{"formula": "ordered Ta₀.₅Nb₀.₅C", "sg": "#123", "case": "uniaxially strained by +0.75% along [110]", "xc": "PET-OMat-S (machine-learned potential)", "lowest q = 0 optical phonon frequency ν_opt (minus sign if imaginary) [1/cm]": 162.2}